Calculated properties

Compound, System, Functional, Remark, IR intensity per cell with the field normal to the surface [km/mol]
β-Si₃N₄(0001) functionalized with NH₂ at 6.0/nm² and NH at 6.0/nm², "band of the symmetric N-H stretch of weakly hydrogen-bonded NH2 bonded to Hf and Si (the lower in wavenumber of 2 such; one mode per cell) at the reacting site before the step N-HfCl(NH2)2* + NH3 → N-Hf(NH2)3* + HCl (earlier: HfCl4 binds at N-H and loses Cl as HCl, then NH3 replaces the grafted group's Cl with NH2, releasing HCl (twice)), 1.5 nm² cell", rev-vdW-DF2, not checked against measurements, 24